Simulation summary

a near-interface V_As in a pseudomorphic Al0.25Ga0.75As/GaAs(001) heterostructure (5.0 Å into Al0.25Ga0.75As from interface 1, local environment 1 Al + 3 Ga) was studied in HSE06 (remark: one site in one model; a metastable level; the defect moves or rebonds away from this site; includes a wider rearrangement of the stack; not converged with the cell's size; this method missed its lab check; includes rebonding), where its vertical level above valence band of GaAs (charge -2 to -3) equals 1.46 eV, its relaxation energy after the vertical transition (charge -2 to -3) equals 0.50 eV, its vertical level above valence band of GaAs (charge -3 to -2) equals 0.59 eV, its relaxation energy after the vertical transition (charge -3 to -2) equals 0.37 eV and its mass-weighted displacement ΔQ between the charge states (-2/-3) equals 40.9 amu^½ Å.